[LAK on r2SCAN geometries] amorphous InGaZnO4 (cooled at 3 K/ps), O atom (bonded to 2 Ga and 1 Zn; 3.12 Å from the defect) at an O vacancy (charge 0; the missing O was bonded to 3 In and 1 Zn; nearest metals Zn at 1.7 Å, In at 1.8 Å, In at 2.6 Å, In at 3.1 Å and In at 3.3 Å) (remark: such values missed their lab check; a learned potential made the glass): C_Q(¹⁷O) = 2.71 MHz